1. Ba1 Ge2 O7 Zr1 (space group C2, no. 5), n-type carriers: r²SCAN + SOC Seebeck coefficient at 900 K (doping 1e+18 per cm³) -562 μV/K, Seebeck coefficient at 900 K (doping 1e+19 per cm³) -366 μV/K, Seebeck coefficient at 900 K (doping 1e+20 per cm³) -185 μV/K, Seebeck coefficient at 900 K (doping 1e+21 per cm³) -83 μV/K
2. B2 F2 O3 Sn1 (space group P31m, no. 157): r2SCAN refractive indices for light polarised (across c) 1.816, refractive indices for light polarised (along c) 1.783